Within TASK on r2SCAN+rVV10 geometries, a short-circuited ZrB2(0001)/AlN(0001)/ZrB2(0001) capacitor with a wurtzite film and Zr-terminated electrodes (8 cation layers thick, AlB2-type ZrB2 strained to match the film, abrupt interfaces, single domain) (remark: the same calculation in HSE06 missed its lab check) is found to have an electron Schottky barrier height with polarization pointing away from the interface of 1.35 eV, an electron Schottky barrier height with polarization pointing toward the interface of 3.62 eV, a hole injection barrier at the electrode from which the polarization points away of 4.72 eV and a hole Schottky barrier height with polarization pointing toward the interface of 2.45 eV. SiI adsorbed on Cu(111) was studied in rev-vdW-DF2, where its d(Si_ads–Cu_surf), shortest equals 2.27 angstrom and its intra-adsorbate Si–I bond length equals 2.46 angstrom. Within r2SCAN+rVV10, Ba-doped monoclinic Hf0.5Zr0.5O2 (P21/c) with Ba on 3.12% of cation sites and charge-compensating vacancies on 1.56% of O sites (lattice-matched to the polar phase's (001) plane under +3% biaxial strain, own minimum-energy orientation, cation disorder from a single Zr16Hf15BaO63 SQS) (remark: not checked against measurements) is found to have a mean static dielectric constant at fixed strain of 19.3, a clamped static ε⊥ with the long axis and the twofold axis in-plane of 20.9, a mean electronic dielectric constant of 4.69, an ε_min^S (static, smallest principal value) of 16.5, a middle eigenvalue of the static dielectric tensor at fixed strain of 20.4 and a largest principal static dielectric constant at fixed strain of 21.1. A Ga atom (bonded to 4 O; 2.80 Å from the defect) at an O vacancy (charge +2; the missing O was bonded to 3 In; nearest metals In at 2.3 Å, In at 2.6 Å, In at 2.7 Å, Ga at 2.8 Å and Ga at 3.1 Å) in a-InGaZnO4 (cooling rate 3 K/ps) was studied in r²SCAN (remark: not checked against measurements; a learned potential made the glass; without the cell's charged background, about 0.2 eV higher per unit of positive charge; with the core hole its sign may differ), where its Ga 1s XPS binding energy shift (initial-state approximation) referenced to the mean of all Ga sites in the defect-free film equals -0.02 eV and its defect-induced initial-state shift in the Ga 1s binding energy of the same atom equals 0.10 eV. The reaction BuSH → C4H9S* + H* (BuSH = butanethiol) on Mo (110), bare (lateral cell area: 1.12 nm²) was studied in RPBE//r2SCAN+rVV10 (remark: not checked against measurements), where its reaction energy from the separated reactants to the adsorbed products equals -2.24 eV. gaseous SnCl2(OEt)⁺ (singlet, cation of: dichloro(ethoxo)tin) was studied in ωB97X-D3(BJ) (remark: the ion is at best metastable), where its vibrational zero-point energy equals 1.994 eV. An aluminum vacancy in orthorhombic AlZr (Cmcm) was studied in PBEsol + dilute-defect thermodynamics (remark: not checked against measurements; it's magnetic in only some functionals), where its effective energy of formation of the defect at low temperature, stoichiometric crystal equals 2.19 eV. Within r²SCAN, the recoil ejection of SiH from the surface of (110)-oriented Si slab with each top Si atom singly terminated by H (kick 25° from the outward normal at a random open azimuth to the group SiH as a whole, which has 3 Si-Si bonds to the surface and whose Si lies 1.22 Å below the highest atom, 1.25 nm² cell at 0 K) is found to have a mean length of its Si-Si bonds to the surface (before the kick) of 2.34 Å, a Si-H bond length within the group (before the kick) of 1.49 Å and a net charge of the group from Bader analysis before the impulse of -0.07 e. Within RPBE//rev-vdW-DF2, hydrogen transfer from adsorbed CH2CCH to the N-terminated ε-TaN(10-11) surface to form adsorbed CH2CC is found to have an Ea from the adsorbed reactant of 1.04 eV. Within HSE, a pair made of a carbon dopant on a nitrogen site and a germanium dopant on a silicon site in beta-trisilicon tetranitride (P63/m) (charge 0, spin 1/2, on the N site with 3 Si at a mean 1.73 Å, about Cs symmetry, nucleus: Ge with 3 N at 1.82 Å and 1 C at 1.86 Å, part of the defect, 1.86 Å from the atom with the most spin) is found to have a nuclear quadrupole coupling constant CQ of ⁷³Ge of 40.0 MHz, a η of 0.29, a local spin population from Voronoi analysis of 0.008 electrons, a Ns↑ − Ns↓ in the atom's PAW sphere of -0.006 electrons, a p-projected spin magnetization within the atom's PAW sphere of -0.008 electrons and a d-projected spin magnetization within the atom's PAW sphere of 0.011 electrons. Within r2SCAN-D4//ωB97X-D3(BJ), the reactant complex of the gas-phase reaction Al(CH3CH(CH3)O)(CH3)2 + Si(CH3)(OSiH3)3 → Al(CH3)3 + Si(OSiH3)3(OCH(CH3)2) (singlet; second reactant: a molecular model of a methyl; surface modeled: a low-k organosilicate) (remark: not checked against measurements) is found to have an enthalpy minus the summed enthalpies of the isolated reactants, all at 298 K of -88.0 kJ mol⁻¹. Within r2SCAN+rVV10, a shorted capacitor of wurtzite Al0.67Sc0.33N (0001) between B-ended TiB2(0001) electrodes (8 cation planes thick, ordered alloy with zigzag chains of the rarer cation, AlB2-type TiB2 strained to fit the film, abrupt single-domain model, planes counted from the interface that the polarization points away from) (remark: not checked against measurements; the electrode is strained by up to 6.8%; an electrode reconstructed) is found to have a polar cation–anion off-centring along the film normal in cation layer 1 of 0.48 angstrom, a polar cation–anion off-centring along the film normal in cation layer 2 of 0.54 angstrom, a polar cation–anion off-centring along the film normal in cation layer 3 of 0.55 angstrom, a polar cation–anion off-centring along the film normal in cation layer 4 of 0.55 angstrom, a polar cation–anion off-centring along the film normal in cation layer 5 of 0.55 angstrom and a polar cation–anion off-centring along the film normal in cation layer 6 of 0.54 angstrom. Within rev-vdW-DF2, the reaction Ru(Me-amd)2(CO)2* → Ru(Me-amd)2(CO)* + CO* on Ru(0001) precovered with 5.0 H per nm² (1.59 nm² cell, Me-amd: N,N'-dimethylacetamidinate) (remark: this method missed its lab check on clean surfaces' barriers; the search may have missed a lower arrangement of the layer) is found to have an Ea from the adsorbed reactant of 0.62 eV, a transition-state energy relative to the gas-phase reactant of -3.00 eV and a difference in gas-referenced transition-state energy between the covered and clean surfaces (covered − clean) of 0.21 eV. A surface Hf atom (bonded to 4 O, and to Cl of the adsorbate; 0.5 Å below the adsorbate-free surface's top heavy atom) beside reacted MoO2Cl2 (split into ClMoO2 (on Hf and O) and Cl (on Hf)) on clean m-HfO2(001) (at a coverage of 0.95/nm²) was studied in PBEsol ΔSCF on r2SCAN+rVV10 geometries (remark: its lab check passed, but had no case like this; the surface is metastable, as it has a lower form; other products may be lower; less sure for a transition metal in a compound), where its Hf 4f7/2 relative binding energy (substrate line set to zero) equals 0.19 eV. the gas-phase dissociation InBr3(NCMe)⁻ (in loosely held pieces) → InBr2(NCMe)⁻ (as loosely held pieces) + Br (NCMe: acetonitrile) was studied in ωB97M-V//ωB97X-D3(BJ) (remark: not checked against measurements), where its 0 K dissociation energy equals 2.20 eV. A C atom (bonded to 3 H and C; the higher in binding energy of 2 such; one of 2 alike) of gaseous tris(isopropylcyclopentadienyl)lanthanum (La(iPrCp)3) (single molecule in vacuum) was studied in r2SCAN+rVV10, where its min. C-H bond distance equals 1.09 angstrom, its longest C–H bond length equals 1.10 angstrom and its interatomic distance between bonded C atoms equals 1.53 angstrom. Within r²SCAN, a Ga atom (bonded to 4 O; 3.52 Å from the defect) at an O vacancy (charge +2; the missing O was bonded to 2 In and 1 Ga; nearest metals Ga at 2.0 Å, In at 2.0 Å, In at 2.9 Å, In at 3.4 Å and Ga at 3.5 Å) in amorphous In-Ga-Zn oxide (In:Ga:Zn = 1:2:1) (remark: not checked against measurements; a learned potential made the glass; includes a lasting rearrangement of the glass; without the cell's charged background, about 0.2 eV higher per unit of positive charge; with the core hole its sign may differ) is found to have a Ga 1s XPS binding energy shift (initial-state approximation) referenced to the mean of all Ga sites in the defect-free film of -0.05 eV and a defect-induced initial-state shift in the Ga 1s binding energy of the same atom of -0.09 eV. Within CCSD(T)//ωB97X-D3(BJ), the addition reaction WOF4 + H2 → WH(OH)F4 in the gas phase (remark: not checked against measurements) is found to have a heat of reaction ΔH at 298 K of 123.5 kJ mol⁻¹. Within PBE0-D3(BJ)//ωB97X-D3(BJ), the gas-phase reaction Al(CH3CH(CH3)O)(CH3)2 + cyclo[OSiH2OSiH2] → Al(OSiH2OSiH2CH3)(CH3CH(CH3)O)(CH3) (second reactant: a molecular model of a siloxane ring of two Si; surface modeled: silica) (remark: not checked against measurements) is found to have a H(TS) − H(separated reactants) at 298 K on the singlet (S = 0) surface of -59.5 kJ mol⁻¹. Within HSE, a pair made of a germanium dopant on a silicon site and a nitrogen dopant on an oxygen site in α-quartz silicon(IV) oxide (P3221) (charge 0, spin 1/2, about C1 symmetry, nucleus: Si with 3 O at 1.60 to 1.61 Å and 1 N at 1.71 Å, 1.71 Å from the atom with the most spin) (remark: the isotropic part lacks core polarization) is found to have a smallest-magnitude principal value of the ²⁹Si hyperfine tensor of 37.1 MHz, a ²⁹Si hyperfine parameter A2 (principal values ordered by magnitude) of 37.8 MHz and a ²⁹Si HF tensor principal value Aii (largest in magnitude) of 39.5 MHz. an isolated pair of neutral Be and O atoms (lowest electronic state found, spin-unrestricted) was studied in scalar-relativistic r2SCAN (remark: spin-contaminated, so the true ground state's may differ), where its net number of unpaired electrons at 0.07 Å equals 0.00, its net number of unpaired electrons at 0.1 Å equals 0.00, its net number of unpaired electrons at 0.125 Å equals 0.00, its net number of unpaired electrons at 0.15 Å equals 0.00, its net number of unpaired electrons at 0.6 Å equals 0.00 and its net number of unpaired electrons at 0.7 Å equals 0.00. A pair made of a carbon dopant on an oxygen site and a chlorine dopant on an oxygen site in m-zirconium(IV) oxide (net charge +3, oxygen site of coordination number 3, defect symmetry C1) was studied in RPBE at r2SCAN's lattice, where its shortest C–O bond length at the defect equals 1.448 angstrom. Within r²SCAN, C on O's site next to a vacancy of O in bixbyite In2O3 (Ia-3) (charge 0) is found to have a Bader charge on a single O atom at 4.4 Å from the defect centre of -1.28 e. Within RPBE//rev-vdW-DF2, decomposition of N2* to 2 N* on Al-terminated Al3Ti(110) (remark: not checked against measurements) is found to have a ΔEr (each adsorbed species calculated separately) of -1.82 eV. Within PBE0-D3(BJ), gaseous Zr(NMe2)3(OCH2CF3) is found to have a r(Zr-N) between the central atom and the ligand of 2.032 angstrom, a r(Zr-O) between the central atom and the ligand of 1.978 angstrom, a q(Zr) of the central atom, IAO of 1.43 e and a central-atom Zr charge from Bader charge analysis of 2.44 e. Within PBEsol (partly with r2SCAN force constants) + T-matrix and Boltzmann transport, Y on B's site in BN (F-43m) (neutral, 1e20 defects/cm³) (remark: the same calculation in r2SCAN missed its lab check; from a small supercell, whose images affect the defect strongly) is found to have an average phonon-defect scattering rate at 3 THz due to the mass difference only of 1.3 ns⁻¹, an average phonon-defect scattering rate at 4 THz due to the mass difference only of 5.5 ns⁻¹, an average phonon-defect scattering rate at 6 THz due to the mass difference only of 110 ns⁻¹, an average phonon-defect scattering rate at 8 THz due to the mass difference only of 550 ns⁻¹, an average phonon-defect scattering rate at 12 THz due to the mass difference only of 79 ns⁻¹ and an average phonon-defect scattering rate at 16 THz due to the mass difference only of 64 ns⁻¹. Within CCSD(T)//ωB97X-D3(BJ), gaseous SeI4 (name: selenium tetraiodide) (remark: not checked against measurements) is found to have a vertical ionisation energy (VIE) of 8.24 eV, an adiabatic ionization energy (rearranged cation) of 7.57 eV and an adiabatic electron affinity including structural rearrangement of the anion of 3.82 eV. a single Fe adatom on Ag(111) was studied in transition-state theory on r2SCAN+rVV10 (remark: this method missed its lab check on barriers; only a scale, as the barrier is under 3 kT), where its k_hop per path along the easiest direction (T = 100 °C) equals 1.5e+11 s⁻¹, its k_hop per path along the easiest direction (T = 250 °C) equals 3.2e+11 s⁻¹ and its k_hop per path along the easiest direction (T = 400 °C) equals 4.9e+11 s⁻¹. Within HSE, H_i defect in amorphous In-Zn oxide, cation ratio In:Zn = 1:1 (sample #3, 162 atoms) (remark: a learned potential made the glass; the activation energy is too high, to judge by measurements) is found to have a long-range migration barrier from the lowest-energy site, charge state +1 of 1.16 eV. A free-standing 0.96 nm diameter [2-1-10] nanowire of Os (P63/mmc) (14 atoms per repeat) was studied in PBEsol on rescaled r2SCAN geometries (remark: functionals differ widely on its moments), where its N(EF) equals 1.17 states/(eV atom). Within a collision-limit estimate on ωB97M-V//PBE0-D3(BJ), the gas-phase reaction Y(hmds)3 → Y(hmds)2 + hmds (hmds: bis(trimethylsilyl)amido) (remark: not checked against measurements; the functionals disagree widely) is found to have an upper limit of log10 k∞ (k∞ in s⁻¹) at 200 °C of -33.8, an upper limit of log10 k∞ (k∞ in s⁻¹) at 300 °C of -23.9 and an upper limit of log10 k∞ (k∞ in s⁻¹) at 400 °C of -16.9. polar orthorhombic ZrO2 (space group 29) with cation-site Bi at 6.25% and compensating O vacancies on 1.56% of the O sublattice (fully relaxed, single Zr30Bi2O63 SQS) was studied in HSE (remark: not checked against measurements), where its mean electronic dielectric constant equals 4.76.